Simulation summary

crystal, space group, functional, excess of the smallest direct bandgap over the fundamental bandgap at the DD-r2SCANH level [eV]
NaCaBiO4, P4122, DD-r²SCANH with spin-orbit coupling, 0.03